SiMe3(NHSiMe3) adsorbed on Ge(100)-(2×1), with one H on each dimer atom, not dissociated, surface concentration 0.78E14 cm-2 by r²SCAN+rVV10 → d$_{min}$(H_ads···Ge_surf), nonbonded 3.10 Å
CH$_4$ adsorption complex on Si$_{0.5}$Ge$_{0.5}$(100)-(2x1) at an hydrogen coverage of one atom per dimer atom, not dissociated, surface concentration 0.82E14 cm-2 by r²SCAN+rVV10 (remark: one random arrangement of the alloy) → d$_{min}$(H_ads···Ge_surf), nonbonded 3.33 Å, largest change in C-H bond length on adsorption 0.002 Å